Computed values

Task: estimate the GGA-PBEsol result for CdBe₃S₂Se₂ (R3m).
Answer: calculated bandgap 1.03 eV

Task: estimate the GGA-PBEsol result for titanium monosilicide (TiSi) (P4/mmm).
Answer: calculated bandgap 0.00 eV
Measurements on TiSi (Pnma) find a band gap of 0 eV (metallic, no gap).

Q: What does vdW-DF-cx give for AgCaAs (F4̄3m)?
A: The calculated bandgap is 0.00 eV.

Task: estimate the HSE result for SnZnCu₂S₂Se₂ (Fmm2).
Answer: calculated bandgap 0.84 eV

Task: estimate the HSE result for B3N2As (C222) (on the lattice of B3N2P).
Answer: calculated bandgap 1.51 eV

Q: What does HSE give for calcite-type sodium nitrate?
A: The calculated bandgap is 5.10 eV.

Task: estimate the OFR2 result for BaAuSi3 (I4mm).
Answer: calculated bandgap 0.00 eV

Q: What does r²SCAN give for AuHfTi (P3̄m1) (on the lattice of TiNbAu)?
A: The calculated bandgap is 0.00 eV.

Q: What does sX-LDA give for Hg₅Cd₃S₆Se₂ (P3m1)?
A: The calculated bandgap is 0.20 eV.

Task: estimate the revTPSS result for InAgCoSe₃ (Cm) (remark: not the ground state).
Answer: calculated bandgap 0.18 eV

Q: What does HISS+SOC give for HfZrMo2 (P4/mmm)?
A: The calculated bandgap is 0.00 eV.

Task: estimate the HSE result for SrMgSe4 (I222).
Answer: calculated bandgap 1.87 eV

Task: estimate the GGA-PBEsol result for Mg₂SeS (P4̄m2) (1 + 1 superlattice).
Answer: calculated bandgap 2.71 eV

Task: estimate the GGA-PBEsol result for SrSnTe2 (R-3m).
Answer: calculated bandgap 1.10 eV

Task: estimate the PBEsol+DMFT result for Na2MnSnI6 (R3).
Answer: calculated bandgap 2.71 eV

Task: estimate the HSE result for ZnHgMg₂S₄ (R3m).
Answer: calculated bandgap 2.12 eV